{"compound": "ZrIn6", "space_group": "Fm-3m", "system": "neutral In-on-Zr antisite, 28-atom cell, In-rich", "method": "PBEsol", "defect formation energy [eV]": 1.24}
{"compound": "WNi2", "space_group": "Immm", "method": "PET-OMat-S (machine-learned potential)", "V/N [Å3/atom]": 12.4}
{"compound": "Zr5Sn3S", "space_group": "P63/mcm", "method": "HISS", "D(E) averaged from about 0.4 eV below to about 0.4 eV above EF [states/eV per atom]": 0.345}
{"compound": "Y3NiGa3Si2(10-10)", "space_group": "P-62m", "system": "d_slab = 11.8 Å", "method": "LDA", "remark": "doubtful: it includes the strain energy of another functional's geometry", "surface energy per unit area [J/m2]": 1.33}
{"compound": "Mg6S5Se", "space_group": "C2/m", "method": "HSE06", "computed largest Eg near the Fermi energy [eV]": 3.542, "computed energy separation between the highest filled and lowest empty states [eV]": 3.542}
{"compound": "TaNb3Mn2Ru6", "space_group": "I4mm", "method": "PBEsol", "V/N [Å3/atom]": 14.8}
{"compound": "LuAu3", "system": "slab model of the (100) surface, thickness of about 7 Å, with substitution of the outermost Au by Pd", "method": "PBEsol", "D(E) averaged from about 0.2 eV below to about 0.2 eV above EF [states/eV per atom]": 0.389}
{"compound": "vanadium monoxide(100)", "space_group": "P4/nmm", "system": "d_slab = 7.0 Å", "method": "PBEsol", "surface energy per unit area [J/m2]": 1.11}
{"compound": "Ti3Mn5In", "space_group": "Imm2", "method": "MACE-MPA-0 (machine-learned potential)", "modulus of rigidity (Hill average) [GPa]": 51.34, "VRH Young's modulus [GPa]": 131.1, "maximum zone-centre phonon frequency ω_max of the modelled cell [cm⁻¹]": 197.2, "ν_VRH": 0.277, "speed of sound (longitudinal, polycrystalline) [km/s]": 4.814, "transverse acoustic velocity vT in polycrystalline form [km/s]": 2.674}
{"compound": "Ta2NbW3", "space_group": "Cmmm", "system": "Nb_W[0] defect (next to 2 Nb and 6 Ta), 36-atom supercell, referenced to the pure elements", "method": "SCAN+rVV10", "remark": "doubtful: it includes the strain energy of another functional's geometry", "defect formation energy [eV]": 0.16}
{"compound": "Sn4Ge4Se5Te3", "space_group": "Pm", "system": "2D form, number of layers: 1", "method": "r2SCAN+rVV10", "ΔEf [eV per atom]": -0.17}
{"compound": "V8Cr", "space_group": "I4/mmm", "system": "(100) surface, 13.3 Å film", "method": "PBEsol", "surface energy per unit area [J/m2]": 2.74}
{"compound": "AuAg2", "space_group": "Fddd", "system": "Ga_Au defect, 1 of 8 replaced", "method": "r2SCAN+SOC", "D(E) averaged from about 0.4 eV below to about 0.4 eV above EF [states/eV per atom]": 0.268}
{"compound": "Rh2Ni", "space_group": "Pmmn", "method": "r2SCAN+rVV10", "V/N [Å3/atom]": 12.7}
{"compound": "Cu4MnTe4", "space_group": "I-42m", "system": "I_Te defect, 1 of 16 replaced", "method": "PBEsol", "D(E) averaged from about 0.4 eV below to about 0.4 eV above EF [states/eV per atom]": 0.402, "near-EF spin polarization [%]": 42.10, "net spin magnetisation per cell [Bohr magnetons]": 13.47, "largest local magnetic moment (spin contribution) [Bohr magnetons]": 3.724}
{"compound": "Ba3Tm2O5Cl2", "space_group": "I4/mmm", "system": "Br_Cl defect, 1 of 4 replaced", "method": "TM", "net spin magnetisation per cell [Bohr magnetons]": 8, "largest local magnetic moment (spin contribution) [Bohr magnetons]": 1.878}
{"compound": "Hf2Zn3", "system": "slab model of the (001) surface, thickness of about 8 Å, with substitution of the outermost Zn by In", "method": "r²SCAN", "work function [eV]": 4.28}
{"compound": "In5Sn2(001)", "space_group": "C2/m", "system": "d_slab = 7.4 Å", "method": "r²SCAN", "remark": "doubtful: it includes the strain energy of another functional's geometry", "surface energy per unit area [J/m2]": 0.33}
{"compound": "IrIn3", "space_group": "Pnma", "system": "(010) surface, 12.5 Å film", "method": "HSE06", "work function [eV]": 3.86}
{"compound": "BiGaO3", "space_group": "R-3", "system": "(11-20) surface, 5.2 Å film", "method": "r²SCAN", "average nearest-neighbor distance [Å]": 1.889, "vertical distance between the film's topmost and bottommost nuclei [Å]": 4.822, "minimum nearest-neighbour distance [Å]": 1.783}
{"compound": "MgGaAlSe2S2", "space_group": "C2", "method": "revM06", "computed Eg [eV]": 5.16}
{"compound": "MnSbSe2Br(001)", "space_group": "Pnma", "system": "d_slab = 12.7 Å", "method": "PBEsol", "remark": "not the ground state", "net magnetic moment μ [μ_B/atom]": 1.00}
{"compound": "Mg2Ta2Ir3", "space_group": "R-3m", "system": "Vac_Ir[0] defect (14-fold site), 28-atom supercell", "method": "HSE06", "D(E) averaged from about 0.4 eV below to about 0.4 eV above EF [states/eV per atom]": 0.360}
{"compound": "Zn8SSe7", "space_group": "P3m1", "system": "Vac_Zn[0] defect (site 3 of 8), 48-atom supercell", "method": "SOGGA11", "remark": "doubtful: the moment doesn't fit the electron count, so bands are partly filled on this k-mesh", "net spin magnetisation per cell [Bohr magnetons]": 0.606, "largest local magnetic moment (spin contribution) [Bohr magnetons]": 0.068}
{"compound": "MoRh3Zn2(101)", "space_group": "P4/mmm", "system": "d_slab = 5.4 Å", "method": "HSE06", "D(E) averaged from about 0.2 eV below to about 0.2 eV above EF [states/eV per atom]": 0.382}
{"compound": "SrCuGaSi2(100)", "space_group": "I-4m2", "system": "d_slab = 6.4 Å", "method": "HSE06", "D(E) averaged from about 0.2 eV below to about 0.2 eV above EF [states/eV per atom]": 0.237}
{"compound": "Ga4AlIn3As4Sb4", "space_group": "Cm", "method": "r²SCAN", "average bond length from Al to its 4 closest atoms [Å]": 2.611, "average bond length from In to its 4 closest atoms [Å]": 2.717}
{"compound": "Ru4Ir4Co(100)", "space_group": "I4/mmm", "system": "d_slab = 8.0 Å", "method": "PBEsol", "D(E) averaged from about 0.2 eV below to about 0.2 eV above EF [states/eV per atom]": 1.364, "near-EF spin polarization [%]": -7.45, "largest local magnetic moment (spin contribution) [Bohr magnetons]": 0.987}
{"compound": "BaHfP2", "space_group": "C2/m", "method": "HISS", "D(E) averaged from about 0.4 eV below to about 0.4 eV above EF [states/eV per atom]": 0.069}
{"compound": "TiAg2Al(110)", "space_group": "P4/mmm", "system": "d_slab = 4.2 Å", "method": "r²SCAN", "remark": "doubtful", "near-EF spin polarization [%]": -1.17}
{"compound": "TaNb2Si2(100)", "space_group": "P4/mbm", "system": "d_slab = 10.0 Å", "method": "PBEsol", "surface energy per unit area [J/m2]": 2.72}
{"compound": "HfNb2Te6", "space_group": "C2/m", "method": "SOGGA", "D(E) averaged from about 0.4 eV below to about 0.4 eV above EF [states/eV per atom]": 0.570}